transition-state theory on RPBE//r2SCAN+rVV10 predicts that the reaction Ga(CH3)3(g) + H* → Ga(CH3)2* + CH4(g) (exchange with a surface group; the two bonds swap partners) at a surface Ge atom on Ge(110) surface with H termination (lateral cell area of 1.36 nm²) (remark: not checked against measurements) has a decadic logarithm of the rate per available site in 1/s, from the gas phase over the barrier, at 1 Torr and 300 °C of -13.1, a decadic logarithm of the rate per available site in 1/s, from the gas phase over the barrier, at 1 Torr and 400 °C of -11.1 and a decadic logarithm of the rate per available site in 1/s, from the gas phase over the barrier, at 1 Torr and 500 °C of -9.7. transition-state theory on HSE06-D3(BJ)//r2SCAN+rVV10 with a ωB97M-V cluster correction predicts that the reaction GeCl4(g) → GeCl3* + Cl* (dissociative adsorption) at the two atoms of the upper terrace's last dimer (bare Si and bare Si) on otherwise H-covered Si(001)-2×1 with rebonded SB steps (4.73 nm² cell) (remark: r2SCAN+rVV10 missed its lab check on barriers) has a decadic logarithm of the rate per available site in 1/s, from the gas phase over the barrier, at 1 Torr and 400 °C of 2.7, a decadic logarithm of the rate per available site in 1/s, from the gas phase over the barrier, at 1 Torr and 600 °C of 2.5, a decadic logarithm of the rate per available site in 1/s, from the gas phase over the barrier, at 1 Torr and 800 °C of 2.5, a decadic logarithm of the rate per available site in 1/s, from the gas phase over the barrier, at 1 Torr and 1000 °C of 2.4, a lg(k/s⁻¹), adsorbed state → TS, at 400 °C of 10.3 and a lg(k/s⁻¹), adsorbed state → TS, at 600 °C of 10.8. transition-state theory on RPBE//r2SCAN+rVV10 predicts that the etch step (*O)2SiF2 + HF(g) → (*O)SiF3 + *OH (HF breaking the Si-O back bond; once the site has reacted with 1 HF) on non-crystalline SiO2 bearing 4.1 fluorine atoms per nm² (fourfold-coordinated Si, initially 1.56/1.57 Å from its F neighbors and 1.60/1.60 Å from its O neighbors, 1.60 Å bond dissociates, 1.45 nm² simulation cell) (remark: r2SCAN+rVV10 missed its lab check on barriers; one patch of a glass that a learned potential made; one site of one small amorphous model; the surface is metastable, as it has a lower form) has a log base 10 of the number of barrier crossings per second per open site from the gas at 25 °C and 1 Torr of -21.5, a log base 10 of the number of barrier crossings per second per open site from the gas at 250 °C and 1 Torr of -11.5 and a log base 10 of the number of barrier crossings per second per open site from the gas at 600 °C and 1 Torr of -6.0. transition-state theory on rev-vdW-DF2//r2SCAN+rVV10 predicts that the etch step CH3Cl(g) → CH3 (on 1 O) + Cl (on 1 Al), with the surface's O-Al and O-Al formed (CH3Cl breaking its C-Cl bond) on clean α-Al2O3(0001) (A = 1.37 nm² per surface cell) (remark: not checked against measurements) has a log10 of the rate in s⁻¹ at which a free site reacts over the barrier with the gas at 1 Torr, 250 °C of -1.7, a log10 of the rate in s⁻¹ at which a free site reacts over the barrier with the gas at 1 Torr, 600 °C of -0.4, a log10 of the rate coefficient in s⁻¹ for crossing the activation barrier from the adsorbed state, 25 °C of -6.2, a log10 of the rate coefficient in s⁻¹ for crossing the activation barrier from the adsorbed state, 250 °C of 1.5 and a log10 of the rate coefficient in s⁻¹ for crossing the activation barrier from the adsorbed state, 600 °C of 5.7. transition-state theory on rev-vdW-DF2//r2SCAN+rVV10 gives the reaction CBr4(g) → CBr3* + Br* (dissociative adsorption; CBr3 goes to the In atom and Br to the As atom) at two bonded surface atoms (bare In and bare As) on clean InAs(110) (1.57 nm² cell) (remark: r2SCAN+rVV10 missed its lab check on barriers; other bonds change too; the saddle may be that of another motion) a decadic logarithm of the rate per available site in 1/s, from the gas phase over the barrier, at 1 Torr and 400 °C of 3.1, a decadic logarithm of the rate per available site in 1/s, from the gas phase over the barrier, at 1 Torr and 550 °C of 3.0 and a decadic logarithm of the rate per available site in 1/s, from the gas phase over the barrier, at 1 Torr and 700 °C of 2.9.